Calculated properties

hybrid DFT (HSE06) run on α-Al₂O₃ (R3̄c), Zr_Al–C_Al center, charge -1, spin 1/2, about C1 symmetry, nucleus: O with 1 C at 1.28 Å and 3 Al at 1.90 to 2.23 Å, 1.28 Å from the atom with the most spin (remark: this charge is never the stable one) finished: principal ¹⁷O hyperfine value (smallest in size) = 3.05 MHz, principal ¹⁷O hyperfine value (middle in size) = 9.24 MHz, principal ¹⁷O hyperfine value (largest in size) = -40.8 MHz, core-polarization part of the isotropic ¹⁷O hyperfine coupling = 9.82 MHz
DFT (r2SCAN) run on amorphous InGaO_x (In/Ga = 1/5), O atom (bonded to 3 In and 1 Ga; 3.36 Å from the defect) at an O vacancy (charge 0; the missing O was bonded to 1 In and 2 Ga; nearest metals In at 1.8 Å, Ga at 1.8 Å, Ga at 3.0 Å, Ga at 3.1 Å and Ga at 3.5 Å) (remark: such values missed their lab check; a learned potential made the glass; the sign means little, as η is near 1) finished: quadrupole coupling C_Q of ¹⁷O = -2.24 MHz, field-gradient asymmetry η = 0.97
r2SCAN+rVV10 run on N/Ag(111) with 13.9 N atoms nm⁻² adsorbed on the originally clean surface, A = 0.86 nm² per surface cell (remark: a rebuilt layer, which a real surface needn't reach; from a provisional projection; the slab may be too thin) finished: mean ICOHP of the intact back bonds to Ag before the modification (surface Ag bonded to 2 N of the added atoms) = -0.61 eV, mean ICOHP of the intact back bonds to Ag after the modification (surface Ag bonded to 2 N of the added atoms) = -0.36 eV
DFT (r2SCAN) run on surface obtained by adding 4.4 Br atoms per nm² to bare Al(110), recoil ejection of AlBr from the surface, surface-normal impulse toward the vacuum on all of AlBr, linked to the slab by 7 Al–Al bonds, its Al located 2.31 Å below the uppermost atom, 0.90 nm² cell at 0 K finished: mean length of its Al-Al bonds to the surface (before the kick) = 2.82 Å, Al-Br bond length within the group (before the kick) = 2.31 Å, total Bader charge of the group (before the kick) = -0.10 e, Bader charge of the kicked Al (before the kick) = 0.67 e, mean Bader charge of the Al bonded to it (before the kick) = 0.08 e
HSE06 ΔSCF on r2SCAN geometries run on cubic Y2O3 (Ia-3), Ca on Y's site next to a vacancy of O, charge +1, on the Y site with 6 O at 2.28 Å, atom: Ca with 5 O at 2.22 to 2.34 Å, part of the defect (remark: such values missed their lab check, which had only other elements) finished: core-level Ca 2p binding-energy shift (relative to Ca on Y's site at charge -1) = 0.75 eV
PBEsol on r2SCAN geometries run on Cu (Fm-3m), Cd migration by the vacancy mechanism, on Cu's site, paired with a vacancy of Cu (remark: the same calculation in r2SCAN missed its lab check on differences between solutes) finished: activation energy of diffusion with equilibrium vacancies = 1.82 eV, activation energy of diffusion at a fixed vacancy concentration = 0.57 eV
RPBE//rev-vdW-DF2 run on Cu(dmap) adsorbed on Al/Cu-terminated η2-CuAl(001) (axes b < c < a), dmap: 1-dimethylamino-2-propoxide (remark: the same calculation in rev-vdW-DF2 missed its lab check) finished: formation energy (against Cu(s), CH4(g), H2O(g), NH3(g) and H2(g)) = 4.78 eV
r2SCAN on r2SCAN+rVV10 geometries run on hydroxyl-covered hexagonal La₂O₃(0001) bearing 10.0 OH groups per square nanometer, C atom (in C4H10Al; bonded to 2 H, C and Al; one of 2 alike) of the adsorbed product of the step O-H* + AlEt3 → O-AlEt2* + C2H6, at a coverage of 0.83/nm² (remark: one of several forms of this termination; the surface is metastable, as it has a lower form; the product may have lower forms) finished: Bader charge of C (ground state) = -0.62 e, range of the initial-state C 1s shifts over the like atoms (highest less lowest) = 0.17 eV
DFT (PBEsol) run on TiN(111), with a full layer of O in the places of the next N, band of the symmetric Ti-O stretch of O bonded to three Ti (the higher in wavenumber of 2 such; one mode per cell), A_cell = 0.9 nm² (remark: an idealized termination) finished: mean length of the stretching bonds = 1.958 Å
DFT (PBEsol) run on Mn substituting for Si at the (111) twin boundary in MnP-type NiSi, 2.63 solute atoms per nm² (remark: the solute's site lies off the boundary plane; the solute changed the boundary's structure) finished: magnetic moment of the Mn solute = 3.40 μB
r2SCAN+rVV10 run on 2×1-reconstructed diamond(001) surface, otherwise fully H-terminated, reaction BH3(g) → BH2* + H* (dissociative adsorption) at the two atoms of one dimer (bare C and bare C), lateral cell area of 1.01 nm² (remark: not checked against measurements) finished: adsorption energy before reaction (negative if bound) = -0.09 eV, reaction energy (from the separated reactants to the product) = -3.80 eV
HSE06-D3(BJ)//r2SCAN+rVV10 with a CCSD(T) cluster correction run on Si(111), with one Cl on each top Si atom, etch step (*Si)2SiCl2 + Cl(g) → (*Si)SiCl3 + *Si• (Cl• breaking the Si-Si back bond; once the site has reacted with 1 Cl2), 1.15 nm² cell (remark: this method missed its lab check on barriers; an adsorbed atom starts beneath the surface; includes the strain of a crowded layer; semilocal DFT tends to lower or remove radicals' barriers) finished: activation barrier (from the adsorbed state) = 0.68 eV